Q: What does DFT-r2SCAN give for an extra B atom in amorphous Ti37Al27C36 (mean over cells, at the most stable site) (remark: a most stable site has a host atom moved to another place, and a lower one may have been missed; a learned potential made the glass)?
A: The dNN of B is 1.57 Å and the number of nearest neighbors of B is 7.7.